Calculated properties

With RPBE on r2SCAN+rVV10 geometries, we obtain for single Ta adatom on a free-standing pristine 1T-SnS2 monolayer (remark: the same calculation in r2SCAN+rVV10 missed its lab check; may not be converged) a relative energy of the permeation transition state (reference: isolated atom) of -4.75 eV.

Calculations on the metal atom (of those within 4 Å) whose 1s level changes most at an O vacancy (charge +2) in amorphous oxide with a metal composition of In:Ga:Zn = 1:1:2 with HSE06 ΔSCF on r2SCAN geometries (remark: not checked against measurements; a learned potential made the glass; without the cell's charged background, about 0.2 eV higher per unit of positive charge; some sites include a lasting rearrangement of the glass) yield a ΔE_B(Zn 2p) relative to the Zn average in the defect-free film (mean of 9 sites where the atom is Zn) of 0.80 eV, a minimum Zn 2p core-level binding-energy shift over 9 Zn sites (relative to the Zn mean in the defect-free film) of 0.59 eV and a highest zinc 2p binding-energy shift among the 9 sites occupied by zinc, with that element's mean in the defect-free film taken as zero of 1.03 eV.

Calculations on the initial uptake of AsH3 with no inhibitor on bare Ge(100), with buckled dimers (p(2×2)) versus amorphous SiO2 with 4.1 OH per nm² (precursor at 10 Pa) with transition-state theory on r2SCAN+rVV10 (no better than guessing on published processes) (remark: this method missed its lab check on sticking probabilities; first steps on ideal surfaces, not a film's selectivity; one patch of a glass that a learned potential made; the limits are for a further step that takes 1 s or no time; the slab has a lower form; this approach missed its lab check on selectivity; uptake on bare Ge may be too low) yield a lower bound on log10 of the ratio of the uptake rate on bare Ge to that on SiO2 at 400 °C of 12.2, a lower bound on log10 of the ratio of the uptake rate on bare Ge to that on SiO2 at 500 °C of 9.0, a lower bound on log10 of the ratio of the uptake rate on bare Ge to that on SiO2 at 600 °C of 6.5, an upper limit of log10 selectivity (ratio of uptake rates) for bare Ge over SiO2 at 400 °C of 20.2, an upper limit of log10 selectivity (ratio of uptake rates) for bare Ge over SiO2 at 500 °C of 17.7 and an upper limit of log10 selectivity (ratio of uptake rates) for bare Ge over SiO2 at 600 °C of 15.7.

With PBEsol on r2SCAN geometries, we obtain for Zr-site W in amorphous Zr41Si11N48 (sample mean, one value per site) (remark: not checked against measurements; a learned potential made the glass) a substitutional energy with respect to bulk tungsten and bulk zirconium of 2.79 eV.